PtMgTeO₆ (P3̄1c)
functional: DFT-r2SCAN
shear modulus: 74 GPa
E-modulus: 188 GPa

VAg₂Cs₄AsTe₈ (P1̄), (011) surface
functional: r2SCAN+rVV10
surface energy σ: 0.21 J m-2

Mo₆HfS₁₄Cl₁₂ (C2/m)
functional: r2SCAN+D4
area-weighted mean surface energy from the Wulff construction: 0.24 J m-2
area fraction of the dominant facet family in the Wulff shape: 32 %
equilibrium morphology flatness: 2.18
elongation of the Wulff shape: 1.01
Wulff crystal sphericity: 0.82
formation energy at a particle size of 5 nm: -1.016 eV atom⁻¹

Zr2Sn (P63/mmc)
functional: DFT-r2SCAN
formation energy per atom: -0.53 eV atom⁻¹

MoW₃Ta₃LaS₁₄ (P6̄)
functional: r2SCAN+rVV10
mean atomic volume: 20.6 A^3/atom

LiSr₁₅O₃₂ (P1), (001) surface
functional: DFT-r2SCAN
remark: may be polar
surface energy σ: 0.44 J m-2

In2WO6 (P321)
functional: DFT-HSE06
formation energy per atom: -1.83 eV atom⁻¹

Mn9Cu2Al5 (P4mm)
functional: DFT-r2SCAN
magnetization M: 0.00 Bohr magnetons per atom

Sc₃K₃Te₂Se₄ (P3̄m1), (011̄4) surface
functional: r2SCAN+rVV10
IP: 3.99 eV

Ba₈O₁₅ (C2/m)
functional: DFT-HSE06
formation energy per atom: -1.97 eV atom⁻¹

AuCu₄Er (F4̄3m)
functional: DFT-r2SCAN
formation energy per atom: -0.38 eV atom⁻¹

Ti₂ZrBa₃N₆ (Pmmn), (001) surface
functional: DFT-r2SCAN
remark: on (001), C next to Ba, H to Ba and N
dissociative adsorption barrier of gas-phase CH₄ (r2SCAN): 0.38 eV
Ea(CH₄* dissociation, r2SCAN): 0.50 eV
transition-state energy ETS for dissociative adsorption of CH₄ (r²SCAN): 0.38 eV

WTi₃Ge₄Sb₂Te₂ (P4mm), (001) surface
functional: DFT-r2SCAN
surface energy σ: 0.34 J m-2

NaSi₅As₂ (C2/m)
functional: DFT-r2SCAN
magnetization M: 0.00 Bohr magnetons per atom

Nb₂MgO₄ (Cc)
functional: DFT-r2SCAN
crystal density: 5.79 g/cm^3
energy of cohesion: 6.44 eV atom⁻¹

Y₄As₂Se₃ (P3̄m1)
functional: r2SCAN+D4
crystal density: 5.08 g/cm^3
formation energy ΔEcp relative to the most competing phases: 100 meV atom⁻¹